Compound; Functional; Remark; Base-10 logarithm of the forward reaction rate constant in s⁻¹ at 200 °C; Base-10 logarithm of the forward reaction rate constant in s⁻¹ at 300 °C; Base-10 logarithm of the forward reaction rate constant in s⁻¹ at 400 °C; lg(k_rev/s⁻¹) at 300 °C, site-normalised, unit coverages
dissociation of adsorbed CF3CO into adsorbed CCF3 and O on Ir(100); harmonic transition-state theory on r2SCAN+rVV10//rev-vdW-DF2; the same calculation in rev-vdW-DF2 missed its lab check on barriers; 6.1; 7.3; 8.2; 3.9